1. CrSn4Se8 [R-3m]: HSE12s maximum local spin moment 3.267 μB
2. Cu2NiO3 [Pmmn], (0 1 0)-oriented surface, 4.7 Å slab: HSEsol (remark: not the ground state) DOS near EF (about ±0.2 eV) 0.212 states/eV per atom, electron spin polarization in an energy window around EF -1.50 %
3. PdPtNi3GeSi3 [Pm]: PBEsol ΔHf -0.5 eV per atom
4. Mg2Ni3As [P63/mmc], (10-10)-oriented surface, 4.3 Å slab: PBEsol DOS near EF (about ±0.2 eV) 0.804 states/eV per atom
5. Ir4Zn5 [I4/mmm], (1 1 0)-oriented surface, 16.9 Å slab: r2SCAN work function Φ 5.1 eV
6. CoSbO4 [C2/c]: PET-OMat-S (machine-learned potential) mean atomic volume 13 Å³/atom
7. Zr2TiAu [P4/mmm], (1 1 0)-oriented surface, 4.4 Å slab: vdW-DF work function Φ 3.3 eV
8. Co6PdNi [P3m1], (11-20)-oriented surface, 6.3 Å slab: EAM (force field) surface energy 2.1 J m-2
9. CeNiSb2 [P4/nmm], neutral point defect V_Ni, vs. pure elements, 32 atoms/cell: optPBE-vdW (remark: doubtful: it includes the strain energy of another functional's geometry) defect formation energy 0.2 eV
10. 1T-TaS2, point defect Hf_Ta, 1 out of 9: PET-OMAD-S (machine-learned potential) (remark: doubtful: it includes the strain energy of another functional's geometry) substitution energy -1.3 eV
11. Mg2Sc2Co [I4/mmm], (1 0 1)-oriented surface, 12.3 Å slab: r2SCAN calculated band gap 0.0 eV
12. NbMoCoAl9 [P312], point defect Ga_Al (site 3 of 4), 1 out of 27: LDA (remark: doubtful: it includes the strain energy of another functional's geometry) substitution energy 0.3 eV
13. W3Al8 [C2/m], (100) surface, 13.4 Å film: PBEsol calculated band gap 0.0 eV
14. Ag2V3S6Se [P-62m], (10-10)-oriented surface, 14.1 Å slab: r²SCAN+rVV10 work function Φ 4.9 eV
15. Nb2SSe3 [P-6m2], Ta substituting for Nb (site 1 of 3), 1 in 12: GAM DOS near EF (about ±0.4 eV) 0.734 states/eV per atom
16. Pd2Si [P31m], point defect Fe_Pd (11-fold site), 1 out of 18: PBEsol substitution energy 1.4 eV
17. TiMoSi [P-62m], (10-10) surface, 17.8 Å film: PBEsol work function Φ 4.3 eV
18. SnSi6C4Ge3 [P1], B substituting for Si (site 1 of 6), 1 in 18: PBEsol substitution energy 1.4 eV
19. ZrNbW4Cr2N4 [I4mm]: SevenNet-0 (machine-learned potential) bulk modulus B0 317 GPa
20. La4SbSe2S [Imma], (1 1 0)-oriented surface, 12.2 Å slab: HSE06 calculated band gap 0.0 eV
21. TaNb5C3 [R3], neutral Ta interstitial, 36-atom cell, from the pure elements: PBEsol defect formation energy 7.0 eV
22. Pt2Cu13 [P-1], (001) surface, 10.9 Å film: r2SCAN surface energy 1.8 J m-2
23. V4Pd3 [P6/mmm]: MACE-MPA-0 (machine-learned potential) ΔHf 0.0 eV per atom
24. Mo6CuPt [Pm-3]: MACE-MPA-0 (machine-learned potential) Voigt–Reuss–Hill shear modulus 81.59 GPa, aggregate Young's modulus Y (VRH) 224.2 GPa, maximum zone-centre vibrational frequency of the computational cell 180.9 cm-1, mixing energy relative to Mo3Pt and Mo3Cu in the Pm-3n structure 15.90 meV atom⁻¹, νH 0.374, longitudinal sound speed in the polycrystalline material 6.010 km s⁻¹